DFT results

Sm2CoAlO6 [P21/c] was studied in r2SCAN+U, where its maximum directional κL at 300 K from the r2SCAN+U phonon Boltzmann transport equation equals 8.29 W/m·K, its phonon mean free path at 50% cumulative lattice thermal conductivity at 300 K (BTE, r2SCAN+U) equals 92.4 nm and its orientation-averaged κph at 300 K with all elements monoisotopic (Boltzmann transport, r2SCAN with a Hubbard U correction) equals 7.68 W/m·K.